Calculated properties

HSE06 on r2SCAN geometries predicts that an In atom (bonded to 5 O; 2.86 Å from the defect) at an O vacancy (charge +2; the missing O was bonded to 1 In, 1 Ga and 2 Zn; nearest metals Zn at 2.0 Å, Ga at 2.1 Å, Zn at 2.1 Å, In at 2.9 Å and Zn at 3.1 Å) in reduced-density amorphous InGaZnO$_4$ (ρ = 4.75 g cm⁻³) (remark: such values missed their lab check, which had only other elements; a learned potential made the glass) has a ¹¹⁵In nuclear quadrupole coupling constant (C_Q) of -318 MHz.